Computed values

r²SCAN run on TiNiZn2 in Fm-3m finished: dissimilarity of the filled nickel d states to those of palladium = 0.99 eV
r²SCAN run on trinickel silicide in I4/mmm, no. 139 finished: dissimilarity of the filled nickel d states to those of palladium = 0.31 eV